Computed values

crystal; space group; case; method; remark; result; lab value
LaCuAuGe₂ (lanthanum copper gold germanide); F222; -; DFT-r2SCAN; -; DOS near EF (about ±0.4 eV) 0.261 states/eV per atom; -
cotunnite HfO₂; -; biaxial ε∥ = -2.4%, (001) plane; evGW0@r2SCAN; -; calculated band gap 4.92 eV; unstrained HfO2 (phase not stated): band gap 5.65 eV (300 K)
CaRuAs; P-6m2; -; DFT-PBEsol; -; product of resistivity and electron mean free path along the c direction 24.55 10⁻¹⁶ Ω m²; -
beta-PtO₂; Pnnm; -; PET-OMAD-S+D3(BJ) (machine-learned potential); without LO-TO splitting; highest optical phonon frequency at Γ 698 1/cm; PtO2 (α, P-3m1): highest zone-centre phonon 560 cm⁻¹ (Eg, highest of Raman-active modes only, Raman scattering)
ordered Ba₀.₅Sr₀.₅TaO₃; P4/mmm; -; DFT-r2SCAN; -; "unit cell dimension a 4.062 Å; length of lattice vector c 8.120 Å; mass density 8.463 g/cm³; average nearest-neighbor distance 2.190 Å; shortest Ba–neighbor distance in the first coordination shell 2.872 Å; longest Ba–X distance (X = first-shell neighbor) 2.911 Å"; -
TiIr4Pt; F-43m; -; SCAN+rVV10; -; cell volume per atom 15.0 Å3/atom; -
Zr4AgSnC2; P-6m2; -; DFT-PBEsol; -; heat of formation -0.70 eV per atom; -
AlN (aluminum nitride); F-43m; [111] axis strained uniaxially by -0.75%; PBE0; -; calculated band gap 5.25 eV; unstrained AlN (zincblende, F-43m): band gap 5.4 eV (298 K)